Calculated properties

Task: estimate the BEEF-vdW result for the (001) surface plane of Ca-Pt-Ga compound CaPtGa2 [#63] (film thickness 3.5 Å) (remark: doubtful: it includes the strain energy of another functional's geometry).
Answer: E_surf 1.0 J/m²

Q: What does PBEsol+D3(BJ) give for the (101) surface plane of CuAlSe2 (copper aluminum selenide) [#84] (film thickness 4.2 Å) (remark: doubtful: it includes the strain energy of another functional's geometry)?
A: The E_surf is 0.6 J/m².

Task: estimate the r2SCAN+rVV10 result for the (110) surface plane of VNiGe (vanadium nickel germanide) [#62] (film thickness 4.6 Å).
Answer: E_surf 2.0 J/m²

Q: What does HSE06 give for the (110) surface plane of N3 O2 Zr8 [#12] (film thickness 5.5 Å) (remark: doubtful: it includes the strain energy of another functional's geometry)?
A: The E_surf is 1.9 J/m².

Task: estimate the optPBE-vdW result for the (110) surface plane of LaBi2Sb2 (lanthanum bismuth antimonide) [#63] (film thickness 8.8 Å) (remark: doubtful: it includes the strain energy of another functional's geometry).
Answer: E_surf 0.6 J/m²

Task: estimate the HISS result for the (111) surface plane of Y6In2C (yttrium indium carbide) [#225] (film thickness 16.8 Å) (remark: doubtful: it includes the strain energy of another functional's geometry).
Answer: E_surf 1.0 J/m²

Q: What does BEEF-vdW give for the (11-20) surface plane of Cu-Zn compound Cu6Zn [#148] (film thickness 10.1 Å) (remark: doubtful: it includes the strain energy of another functional's geometry)?
A: The E_surf is 1.4 J/m².

Task: estimate the PET-OMat-S (machine-learned potential) result for the (100) surface of Zr3S [I-4] (10.7 Å film).
Answer: E_surf 1.4 J/m²

Q: What does LDA give for the (101) surface plane of ScNi2Ge3 (scandium nickel germanide) [#139] (film thickness 7.7 Å) (remark: doubtful: it includes the strain energy of another functional's geometry)?
A: The E_surf is 1.7 J/m².

Task: estimate the r2SCAN result for the (010) surface plane of laurionite-type SrHOI (film thickness 10.5 Å).
Answer: E_surf 0.5 J/m²

Task: estimate the optB88-vdW result for the (100) surface plane of ferruccite (NaBF4) (film thickness 6.8 Å).
Answer: E_surf 0.3 J/m²

Q: What does SevenNet-0 (machine-learned potential) give for the (11-20) surface plane of NiAs-type TiSe (film thickness 8.4 Å)?
A: The E_surf is 0.6 J/m².

Task: estimate the r2SCAN result for the (110) surface plane of Rh-Zn compound RhZn8 [#139] (film thickness 11.5 Å).
Answer: E_surf 1.2 J/m²

Q: What does PBEsol give for the (10-10) surface of LuIrSn [P-62m] (19.3 Å film)?
A: The E_surf is 1.6 J/m².

Q: What does PBEsol give for the (010) surface of Zr2Ti3RuN6 [C2/m] (4.6 Å film)?
A: The E_surf is 2.7 J/m².

Q: What does HSE06 give for the (10-10) surface plane of Cu-Sn-Bi compound Cu3Sn2Bi [#194] (film thickness 3.6 Å) (remark: doubtful: it includes the strain energy of another functional's geometry)?
A: The E_surf is 0.5 J/m².

Q: What does r2SCAN give for the (010) surface plane of Y-Sc-Hf compound YSc4Hf [#38] (film thickness 9.8 Å) (remark: doubtful: it includes the strain energy of another functional's geometry)?
A: The E_surf is 1.3 J/m².

Q: What does r2SCAN+D3(BJ) give for the (11-20) surface plane of Ac1 Cu1 O6 Te1 [#149] (film thickness 5.2 Å) (remark: doubtful: it includes the strain energy of another functional's geometry)?
A: The E_surf is 1.2 J/m².

Task: estimate the HSE06 result for the (11-20) surface plane of BeZnS2 (beryllium zinc sulfide) [#8] (film thickness 5.4 Å).
Answer: E_surf 0.5 J/m²

Task: estimate the HSE12s result for the (100) surface plane of HfPdCuSi2 (hafnium palladium copper silicide) [#119] (film thickness 5.6 Å) (remark: doubtful: it includes the strain energy of another functional's geometry).
Answer: E_surf 2.0 J/m²

Task: estimate the LDA result for the (101) surface plane of B1 Mo4 Si1 [#124] (film thickness 7.4 Å) (remark: doubtful: it includes the strain energy of another functional's geometry).
Answer: E_surf 3.1 J/m²

Q: What does PET-MAD-S 1.6 (machine-learned potential) give for the (100) surface plane of Hf-Ir-In compound HfIr2In [#139] (film thickness 8.6 Å)?
A: The E_surf is 2.1 J/m².

Q: What does PET-OMat-S (machine-learned potential) give for the (010) surface plane of TiAlNb2C4 (titanium aluminum niobium carbide) [#12] (film thickness 6.2 Å)?
A: The E_surf is 2.7 J/m².

Task: estimate the PBEsol result for the (10-10) surface plane of V3W3Ge2 (vanadium tungsten germanide) [#155] (film thickness 9.8 Å).
Answer: E_surf 2.9 J/m²